Calculated properties

compound & symmetry & case & method & remark & result \\
\hline
cubic Y$_{2}$O$_{3}$ & Ia-3, no. 206 & $\mathrm{V_{O}}$ defect, charge 0, atom: Y with 5 O at 2.22 to 2.35 Å, 2.3 Å from the defect & HSE06 ΔSCF on r2SCAN geometries & such values missed their lab check, which had only other elements & Y 3d binding energy shift with respect to the corresponding site in the pristine bulk -0.65 eV; Y 3d XPS chemical shift vs. the mean of all yttrium sites in the defect-free crystal -0.67 eV \\
amorphous Y$_{2}$O$_{3}$ film on amorphous SiO$_{2}$ & - & Y atom (bonded to 6 O at 2.17 to 2.42 Å; 5.1 Å into the amorphous Y2O3 from the interface) in a stack & PBEsol ΔSCF on HSE06 geometries & atoms' shifts narrowly missed their lab check; one small model of the interface & Y 3d core-level shift with respect to the mean binding energy in the a-Y$_{2}$O$_{3}$ interior 0.02 eV; Y 3d XPS shift (initial-state part, referenced to the average peak position inside the amorphous Y$_{2}$O$_{3}$ film) 0.04 eV; Y 3d final-state shift vs. the mean BE inside the a-Y$_{2}$O$_{3}$ layer -0.02 eV \\
HfZrO$_{4}$ & Pc, no. 7 & $\mathrm{Y_{Zr}}$-$\mathrm{V_{O}}$ pair, polar orthorhombic phase, Hf and Zr in alternate (001) planes, charge +1, on the O site with 2 Zr at 2.04 to 2.16 Å and 1 Hf at 2.13 Å, atom: Y with 7 O at 2.18 to 2.87 Å, part of the defect & PBEsol ΔSCF on r2SCAN geometries & such values missed their lab check, which had only other elements & Y 3d core-level binding energy shift relative to substitutional Y on the Hf site in charge state -1 0.83 eV \\